DFT results

1. amorphous InGaZnO_x (In/Ga/Zn molar ratio 5/1/3), O atom (neighbours Zn at 1.89 Å (which has 4 O), Zn at 1.98 Å (4 O), In at 2.08 Å (6 O), In at 2.32 Å (6 O)), pristine, quenched model 3, 1 eV broadening, energies calibrated against the measured ZnO peak: LAK with a full core hole on r²SCAN geometries (remark: not checked against measurements; a learned potential made the glass) oxygen K-edge photoabsorption cross section at peak 1 of 4 0.81 Mb, O K-edge XANES peak height (absolute cross section, 2nd of 4 peaks) 0.79 Mb, O K-edge XANES peak cross-section (peak 3 of 4) 0.73 Mb, O K-edge absorption cross section at the 4th of 4 peaks 0.37 Mb
2. 0.5 ML O(3-fold hollow)/Mo(110)-(2×1), In atom (in CH3In; bonded to C, and to 3 Mo of the surface) of reacted InMe3 (split into CH3In (on Mo) and 2 × CH3 (on Mo)), θ = 0.89 nm⁻²: r²SCAN on r²SCAN+rVV10 geometries (remark: other products may be lower) ground-state partial charge on In from Bader analysis 0.76 e, final-state partial charge on In from Bader analysis, including the charge of the core hole 0.80 e, increase in the adsorbate's Bader electron population with the core hole (an overestimate of the charge transfer) 0.97
3. fluorinated (-111) facet of m-ZrO<sub>2</sub> carrying 18.0 F per square nanometre, ligand transfer F* + AlCl(CH3)2 → CH3* + AlFCl(CH3), which hands CH3 to a top Zr atom (originally bonded to 5 F and 3 O), 1.33 nm^2 surface supercell: r²SCAN+rVV10 (remark: the starting site has a lower form; the surface is metastable, as it has a lower form) bond distance of the new C–Zr bond in the final state 2.20 Å
4. a-MoO<sub>3</sub> with 4.1 OH/nm² (Mo native oxide model), MoCl5 adsorbed, simulation cell cross-section 1.46 nm²: rev-vdW-DF2//r²SCAN+rVV10 (remark: not checked against measurements; one patch of a glass that a learned potential made) molecular adsorption energy (negative if bound) -1.00 eV